formula	case	method	minimum interatomic distance between Hf of the adsorbed molecule and C of the inhibitor layer [Å]	height of the precursor Hf atom above the topmost heavy atom of the undisturbed layer [Å]	total Bader charge of the adsorbed molecule [e]
bare Ru(0001)	HfCl4 adsorbed on a full inhibitor layer of N,N-dimethylaniline (bound by PhNMe2 → C8H10N* + ½ H2; 1.9 per nm²), 1.57 nm² cell	r2SCAN+rVV10	2.93	1.8	-0.09